DFT results

CaAg₂In (Fm3̄m, No. 225); r²SCAN-L; mean atomic volume 21.9 Å3/atom
Sc₄AuZn₃ (P4/mmm, No. 123); PET-MAD-S 1.6 (machine-learned potential); wavenumber of the lowest-lying optical phonon at the Brillouin zone centre (negative if imaginary) 41.52 cm-1